Computed values

Ag1 Ga1 Mg4 S6 (P3, no. 143) by derived from HSE06, and from the study of doping limits (r²SCAN, against HSE06's band edges) -> width of the Fermi-level window between the doping limits 1.54 eV
Ag1 Na2 O6 Ta1 Zn2 (C2/m, no. 12) by derived from HSE06, and from the study of doping limits (r²SCAN, against HSE06's band edges) -> width of the Fermi-level window between the doping limits 0.07 eV
ordered Ga0.25Al0.75Sb (P-43m, no. 215) by derived from HSE06, and from the study of doping limits (r²SCAN+rVV10, against HSE06's band edges) -> width of the Fermi-level window between the doping limits 2.07 eV
Zn4PS2Br (Pmn21) by derived from HSE06, and from the study of doping limits (r²SCAN, against HSE06's band edges) -> width of the Fermi-level window between the doping limits 0.64 eV
Al3 Ga1 Te5 (R32, no. 155) by derived from HSE06, and from the study of doping limits (r²SCAN+rVV10, against HSE06's band edges) -> width of the Fermi-level window between the doping limits 0.05 eV
Al1 As4 Cs1 Si3 (P2, no. 3) by derived from HSE06, and from the study of doping limits (r²SCAN, against HSE06's band edges) -> width of the Fermi-level window between the doping limits 0.33 eV
MgAl6GeP8 (Pm) by derived from HSE06, and from the study of doping limits (r²SCAN, against HSE06's band edges) -> width of the Fermi-level window between the doping limits 0.39 eV
Ga1 O12 Ti3 Tl9 (P21, no. 4) by derived from HSE06, and from the study of doping limits (r²SCAN, against HSE06's band edges) -> width of the Fermi-level window between the doping limits 0.16 eV
Al6 Cd2 Te11 (C2, no. 5) by derived from HSE06, and from the study of doping limits (r²SCAN+rVV10, against HSE06's band edges) -> width of the Fermi-level window between the doping limits 0.79 eV
Zn2ZrTiN4 (Pc) by derived from HSE06, and from the study of doping limits (r²SCAN, against HSE06's band edges) -> width of the Fermi-level window between the doping limits 1.03 eV
CsGaGe4Se10 (I-4) by derived from HSE06, and from the study of doping limits (r²SCAN+rVV10, against HSE06's band edges) -> width of the Fermi-level window between the doping limits 0.29 eV
Be1 Ga8 Mg3 Te16 (P-4, no. 81) by derived from HSE06, and from the study of doping limits (r²SCAN, against HSE06's band edges) -> width of the Fermi-level window between the doping limits 0.48 eV
Cd1 Cs1 La1 Te3 (Cmcm, no. 63) by derived from HSE06, and from the study of doping limits (r²SCAN+rVV10, against HSE06's band edges) -> width of the Fermi-level window between the doping limits 1.96 eV
Ba1 Ge1 N2 (I-42d, no. 122) by derived from HSE06+D3, and from the study of doping limits (r²SCAN, against HSE06's band edges) -> width of the Fermi-level window between the doping limits 1.21 eV
Al2 Ge3 Mg3 P8 (P-4, no. 81) by derived from HSE06, and from the study of doping limits (r²SCAN, against HSE06's band edges) -> width of the Fermi-level window between the doping limits 0.28 eV
Cd1 La2 O6 Pd1 (P21/c, no. 14) by derived from HSE06, and from the study of doping limits (r²SCAN, against HSE06's band edges) -> width of the Fermi-level window between the doping limits 1.16 eV
Al21 Li1 Te40 Zn8 (P-4, no. 81) by derived from HSE06, and from the study of doping limits (r²SCAN, against HSE06's band edges) -> width of the Fermi-level window between the doping limits 0.49 eV
Mg12AsTe10Br (P-42m) by derived from HSE06, and from the study of doping limits (r²SCAN+rVV10, against HSE06's band edges) -> width of the Fermi-level window between the doping limits 0.53 eV
wurtz-kesterite Li2ZnSnS4 by derived from HSE06, and from the study of doping limits (r²SCAN, against HSE06's band edges) -> width of the Fermi-level window between the doping limits 1.51 eV
Ca1 Ga1 N3 Sn1 (Cc, no. 9) by derived from HSE06, and from the study of doping limits (r²SCAN, against HSE06's band edges) -> width of the Fermi-level window between the doping limits 0.78 eV
Hf1 O3 Tl2 (Pnma, no. 62) by derived from HSE06, and from the study of doping limits (r²SCAN, against HSE06's band edges) -> width of the Fermi-level window between the doping limits 1.74 eV
Se3 Sn1 Sr2 (C2/m, no. 12) by derived from HSE06, and from the study of doping limits (r²SCAN+rVV10, against HSE06's band edges) -> width of the Fermi-level window between the doping limits 0.92 eV
Ca1 Ge1 Na1 Se2 Te1 (C2/m, no. 12) by derived from HSE06, and from the study of doping limits (r²SCAN+rVV10, against HSE06's band edges) -> width of the Fermi-level window between the doping limits 0.33 eV
Ag3 Al1 In2 Mg4 S10 (C2, no. 5) by derived from HSE06, and from the study of doping limits (r²SCAN, against HSE06's band edges) -> width of the Fermi-level window between the doping limits 0.83 eV